Simulation summary

According to LDA, rhombohedral AgCr6Se8 (#148) has a volume of 16.8 Å³ per atom.
According to vdW-DF-cx, rhombohedral AlTlF6 (#148) has a calculated band gap of 2.76 eV.
According to PBEsol, cubic InFeMnV (#216) (fixed VMnFeAl cell) has a net moment of 0.21 μB per atom.
According to LDA (VWN), CrRh2Pb (I4/mmm) (+1% biaxial strain in the (001) plane) has a net moment of 0.00 μB per atom.
At the MS0 level, In3PAs2 (Pm) (Pm order with 44% unlike pairs) (remark: doubtful: it includes the strain energy of another functional's geometry) shows an energy of formation of -0.25 eV per atom.
According to M05, hexagonal TlBr2I (#194) has a calculated band gap of 3.90 eV.
At the MACE-MPA-0 (machine-learned potential) level, BaPdP (P63/mmc) shows a volume of 24.5 Å³ per atom.
According to r2SCAN, tetragonal Zn2RuZr3 (#139) (I4/mmm ordering, 67% unlike pairs) has a calculated band gap of 0.00 eV.